DFT results

7 µm of 2H-Al2GaInN4, doped to 2e15 cm⁻³; Quantum ESPRESSO (PBE); V_BR 1730 V; log10 tunnel current at BV 3.95 A/cm²; electric field for an electron ionisation coefficient of 10⁴ cm⁻¹ 3.15 MV/cm; hole ionisation threshold energy 2.67 eV
20 µm of 3C-AlGaN2, doped to 1.4e16 cm⁻³; Quantum ESPRESSO (PBE); V_BR 1130 V; critical field E_c 2.56 MV/cm; log10 tunnel current at BV -5.95 A/cm²; electric field for an electron ionisation coefficient of 10⁴ cm⁻¹ 3.22 MV/cm